Computed values

r2SCAN+rVV10 predicts that rhombohedral BiInSi2Te6 [R3] has a theoretical density of 5.88 g cm⁻³, an energy above the convex hull of competing phases of -1 meV per atom and an atomization energy per atom of 3.25 eV per atom.
r2SCAN predicts that trigonal NaO9Sr2Ta3 [P-3c1] has a net magnetic moment μ of 0.00 Bohr magnetons per atom.
r2SCAN, from the optical spectrum gives PdAu3S8 [P2/m] an intraband plasma frequency of 4.48 eV.
r2SCAN gives cubic Al4Be17Co3 [P-43m] a bulk modulus B of 147 GPa.
Boltzmann equation in r2SCAN+rVV10 predicts that hexagonal GaInSe3 [P61] (temperature: 300) has an isotropically averaged lattice contribution to the thermal conductivity at 300 K (vdW-corrected r2SCAN) of 1.8 W m⁻¹ K⁻¹, a worst-direction phonon thermal conductivity kph at 300 K (Boltzmann transport, r2SCAN) of 1.72 W m⁻¹ K⁻¹, a ratio of largest to smallest principal lattice thermal conductivity at 300 K from the phonon Boltzmann equation at the r²SCAN level of 1.14, a mean relative spectral width of the phonon modes at 300 K from Boltzmann transport theory at the r²SCAN level of 2.00 % and an off-diagonal fraction κOD/κL at 300 K (BTE, r2SCAN) of 9.00 %.
r2SCAN+rVV10 predicts that tetragonal Nb2TeTi2 [P4/nmm] has a theoretical density of 6.86 g cm⁻³, an energy above the convex hull of competing phases of 99 meV per atom, an atomization energy per atom of 5.44 eV per atom and a total DOS at the Fermi energy of 0.80 per eV per atom.
r2SCAN+rVV10 gives tetragonal IrSb2Ta9 [P42/mmc] an average volume per atom of 17.8 Å3/atom.
r2SCAN gives the (2 0 1) surface of tetragonal AlGa2Li [P4/mmm] a surface formation energy of 0.76 J/m².